Formula & System & Theory & Remark & Zn 1s binding energy shift in the initial-state approximation, relative to the Zn mean in the pristine film [eV] & Initial-state contribution to the Zn 1s binding energy shift, referenced to the same atom with no defect present [eV] \\
\hline
amorphous InZnO_x (In/Zn = 1/3) & Zn atom (bonded to 4 O; 2.66 Å from the defect) at interstitial H (charge +1; as a hydroxyl; nearest metals Zn at 2.3 Å, Zn at 2.3 Å, Zn at 2.5 Å, Zn at 2.5 Å and In at 2.6 Å) & r²SCAN & not checked against measurements; a learned potential made the glass; without the cell's charged background, about 0.2 eV higher per unit of positive charge; with the core hole its sign may differ & -0.22 & 0.13 \\